DFT results

When the Hf_{In}–Mg_{In} complex in bixbyite indium(III) oxide (charge +1, spin 1/2, on the In site with 6 O at a mean 2.18 Å and the In site with 6 O at a mean 2.19 Å, about C1 symmetry, nucleus: In with 6 O at 2.12 to 2.29 Å, 2.29 Å from the atom with the most spin) is calculated with HSE06 (remark: the isotropic part lacks core polarization), the ¹¹⁵In HFC tensor principal value closest to zero is -46.4 MHz, the A(¹¹⁵In) principal value (second largest in magnitude) is -48.1 MHz and the ¹¹⁵In HFC tensor principal value of greatest magnitude is -54.0 MHz.